Q: What does r²SCAN+rVV10 give for a gain peak (mostly the antisymmetric deformation of CH3 bonded to Ge) in the infrared difference spectrum (after less before, reacting groups only, field normal to the surface, 20 cm-1 line width) of the step SiH3CH3(g) → SiH3* + CH3* (at neighbouring atoms of two dimers in one row (bare Ge and bare Ge)) on (001) face of silicon (2×1 structure, rest of the surface covered with H) (2.4 nm² cell) (remark: not checked against measurements; the product may have lower forms)?
A: The per-cell gain in infrared absorption intensity, given as that of one equally tall line is 1.7 km/mol.